Calculated properties

Task: estimate the LAK with a full core hole on r2SCAN geometries result for a hydroxyl's O at interstitial H (charge +1) in amorphous Ga-Zn mixed oxide with a molar Ga-to-Zn ratio of 2:1 (remark: such values missed their lab check; a learned potential made the glass; some sites include a lasting rearrangement of the glass).
Answer: site-averaged O K-edge NEXAFS centroid for the 10 atoms with a first coordination shell of 1 Ga and 1 Zn (528–548 eV window, 1 eV broadening, calibrated to the experimental peak position of ZnO) 539.68 eV, site-averaged O K-edge NEXAFS centroid for the 8 atoms with a first coordination shell of 1 Ga and 2 Zn (528–548 eV window, 1 eV broadening, calibrated to the experimental peak position of ZnO) 539.42 eV, O K-edge onset shift relative to the same atom without the defect, averaged over 32 sites 1.76 eV, defect-induced shift of the O K-edge XAS onset for the same atom (lowest of 32 sites) 0.92 eV, displacement of the oxygen K-edge absorption threshold energy from the same atom's defect-free value, maximum over 32 sites 2.58 eV and 1σ(ΔE_onset) for O K-edge absorption over 32 sites 0.44 eV

Q: What does r2SCAN give for Sr/Hf co-doped zinc-blende AlN (4.17% Sr and 4.17% Hf, as fractions of cation sites) (stress-free, one quasi-random Al44Sr2Hf2N48 cell) (remark: not checked against measurements)?
A: The energy difference from the wurtzite phase, E − E_wurtzite is 74.3 meV per formula unit.

Q: What does BEEF-vdW on rev-vdW-DF2 geometries give for an ordered monolayer of the thiol C12H26S (R-SH → RS* + ½ H2, R = dodecyl) on pristine Co(0001) (4.76 molecules per nm², 1 per cell) (remark: not checked against measurements; uncertain by about 0.2 μB)?
A: The FM slab spin moment difference, coated minus uncoated is -0.5 μB per molecule.

Task: estimate the r2SCAN result for the complex formed by Mg incorporated on the In sublattice and Be incorporated on the In sublattice in zinc-blende InP in F-43m, cubic (charge 0, Cs symmetry, local vibrational mode: the 4th highest of 11 found about its light atoms, mainly a stretch of P-Mg) (remark: the defect has a further local mode, which wasn't calculated; further local modes may be missing).
Answer: wave number within the harmonic approximation 383 1/cm and harmonic vibrational wavenumber after ²⁴Mg → ²⁶Mg substitution of the defect Mg atom 377 1/cm

Q: What does ωB97X-D3(BJ) give for the protolytic elimination of HF from NbF4I + HI to form NbF3I2 in the gas phase?
A: The entropy of activation at 298 K and 1 bar (singlet pathway, from separated reactants) is -153.1 J/(mol K) and the ΔE_ZPE (singlet TS minus separated reactants) is -0.4 kJ/mol.

Task: estimate the PBE0-D3(BJ)/SMD//B3LYP-D4 result for the aqueous Si-O bond scission in Si(NH2)2(OH)-OSiH3, a silicon oxynitride cluster, by HF in the presence of H3PO4 (3 further explicit waters, etchant at 1 mol/L, its parts already together, associative path) (remark: this method missed its lab check).
Answer: ΔG of the reactant complex vs. separated reactants (25 °C) -15.7 kJ/mol, free energy of intermediate 1 (adduct) at 25 °C with respect to the separated reactants -51.6 kJ/mol, ΔG of TS2 vs. separated reactants (H transfer, 25 °C) -50.5 kJ/mol, G_rel of intermediate 2 (adduct, 25 °C, reference: reactants at infinite separation) -80.5 kJ/mol, ΔG‡ for Si-O bond formation via TS3 measured from the separated reactants at 25 °C -36.6 kJ/mol and Gibbs free energy of the third intermediate (adduct) relative to the separated reactants at 25 °C -70.1 kJ/mol

Q: What does DD-r2SCAN give for the complex formed by interstitial Si and Sb on a lattice site in diamond cubic Si (net spin 1 μB at charge +2 and 0 μB at charge +1) (remark: it has rearranged away from the named sites; the pair isn't bound at some charges; such values missed their lab check)?
A: The vertical photoluminescence energy for electron capture at charge +2 is 0.72 eV, the E_opt (vertical), electron photoionization to the conduction band from charge +1 is 1.07 eV, the vertical emission energy for radiative hole capture at charge state +1 is 0.08 eV and the E_abs for hole photoemission to the valence band from q = +2 (vertical) is 0.43 eV.

Q: What does r2SCAN give for IrO2 in P42/mnm (rutile-type structure, in shear on (110) along [001], other stresses relaxed)?
A: The relative volume change at 21% shear strain is 0.0 %, the relative volume change at 24.5% shear strain is 0.2 % and the relative volume change at 28% shear strain is 0.6 %.